ordered CrAl0.5In0.5Se3 (Cm); HSE06; maximum local spin moment 3.190 Bohr magnetons
CoNi2Al2 (R-3m), (10-11) surface, 9.1 Å film; r2SCAN; near-Fermi-level density of states (DOS, window half-width ≈ 0.2 eV) 0.683 states/eV per atom; spin polarization around the Fermi energy -34.96 %; maximum local spin moment 1.307 Bohr magnetons